Computed values

PBE predicts that Rb2Cs3Br2I3 [I4/mmm] ([001] axis strained uniaxially by +1.6%) has a directionally averaged hole effective mass (harmonic mean) of 1.143 m_0, an E_strain of 1.147 meV/atom and a uniaxial tensile stress (negative in compression) of 0.443 GPa. PBEsol gives Ga5C3N [P63mc] (on the lattice of Al5C3N) a directionally averaged hole effective mass (harmonic mean) of 0.505 m_0. r2SCAN predicts that Rb3LiO2 [Pn-3m] has a directionally averaged hole effective mass (harmonic mean) of 3.245 m_0. PBE+D3(BJ) predicts that Mo2S3Se [P3m1] ((0001) biaxial strain, ε = -1.5%) has a directionally averaged hole effective mass (harmonic mean) of 0.879 m_0, an E_strain of 7.345 meV/atom and a mean in-plane stress (negative in compression) of -4.270 GPa. PBEsol gives Zr2HfTiO8 [Immm] (+0.8% biaxial strain in the (001) plane) a directionally averaged hole effective mass (harmonic mean) of 1.987 m_0, an E_strain of 2.556 meV/atom and a mean in-plane stress (negative in compression) of 4.568 GPa. r2SCAN predicts that Li4Cl3Br [C2/m] (remark: doubtful) has a directionally averaged hole effective mass (harmonic mean) of 1.071 m_0. PBE predicts that NbScLi4N4 [P2/m] ([100] axis strained uniaxially by -1%) has a directionally averaged hole effective mass (harmonic mean) of 0.475 m_0. r2SCAN predicts that GeSiO4 [P2] (remark: doubtful) has a directionally averaged hole effective mass (harmonic mean) of 4.886 m_0. GLLB-SC predicts that Cd6S5Se [Cm] has a directionally averaged hole effective mass (harmonic mean) of 0.397 m_0. PBEsol gives ZrHfS4 [P2/m] ((100) biaxial strain, ε = -1%) a directionally averaged hole effective mass (harmonic mean) of 0.595 m_0. r²SCAN+rVV10 predicts that Al2LuLaO6 [I-42m] ([110] axis strained uniaxially by -2%) has a directionally averaged hole effective mass (harmonic mean) of 1.077 m_0. RPBE predicts that SnGeTiSiO8 [Imm2] has a directionally averaged hole effective mass (harmonic mean) of 1.595 m_0. revPBE gives PdBeF6 [R-3] ((0001) biaxial strain, ε = -3.6%) a directionally averaged hole effective mass (harmonic mean) of 3.407 m_0. PBEsol+D3(BJ) gives sinoite (Si2N2O) a directionally averaged hole effective mass (harmonic mean) of 2.772 m_0. PBEsol predicts that MgHgS2 [P3m1] has a directionally averaged hole effective mass (harmonic mean) of 0.295 m_0. vdW-DF2 predicts that LuYSi2O7 [C2] ((001) plane strained biaxially by +1.6%, remaining dimensions unchanged) (remark: doubtful) has a directionally averaged hole effective mass (harmonic mean) of 2.622 m_0.